DFT results

| Crystal | Symmetry | Case | Theory | Remark | Result |
|---|---|---|---|---|---|
| InVO2Se2 | P-6m2 | - | PBE+D3(BJ) | doubtful | near-Fermi-level density of states (DOS, window half-width ≈ 0.2 eV) 0.445 states/eV per atom |
| CdFeO2 | P4/mmm | at 3 gigapascals | PBEsol | - | near-Fermi-level density of states (DOS, window half-width ≈ 0.2 eV) 0.504 states/eV per atom; average electron speed at the Fermi level 3.609 10⁵ m/s; spin polarisation of the electronic states near the Fermi level -62.44 %; largest atomic spin magnetic moment 2.853 Bohr magnetons |
| SrMgO2 | R-3m | - | LDA | - | volume 12.5 A^3/atom |
| Sr2BiTaO6 | I4/m | - | PBE | - | m_h* (harmonic average over directions) 0.468 m_0 |
| GePbCSn | P3m1 | - | PBEsol | - | lattice constant a 3.517 Å; c 16.28 Å; crystal density 7.820 g/cm^3; average nearest-neighbor distance 2.466 Å |
| Ru2PtNi | P2/m | - | PBE | - | near-Fermi-level density of states (DOS, window half-width ≈ 0.2 eV) 1.541 states/eV per atom; average electron speed at the Fermi level 3.012 10⁵ m/s |
| cubic CsPbBr3 | - | (001) plane strained biaxially by -0.75% | HSE06@PBE | - | calculated electronic band gap 1.77 eV |
| stannite-type Ag2ZnSnS4 | - | - | r2SCAN | - | enthalpy of formation -0.50 eV per atom |
| MgZnAl4O8 | F-43m | (001) plane strained biaxially by +0.75% | PBE | - | average electron effective mass 0.35 m_0 |
| Li2NbOsO6 | R3 | - | r2SCAN | - | calculated electronic band gap 0.00 eV |
| AgSn2As2 | R-3m | - | LAK | doubtful: it includes the strain energy of another functional's geometry | enthalpy of formation 0.13 eV per atom |
| Pd5CdAs | P4/mmm | -0.75% uniaxial strain along [001] | PBE | - | average Poisson strain 0.270 % |